Calculated properties

According to DFT (PBEsol), body-centered cubic Li has an a-axis length of 3.433 Å, a density ρ of 0.570 g/cm^3, a mean nearest-neighbour distance of 2.973 Å, a minimum distance from Li to its nearest neighbors of 2.973 Å and a maximum first-shell bond length around lithium of 2.973 Å. Measurements on it find a = 3.49 Å (bcc) and a density of 0.53 g/cm³.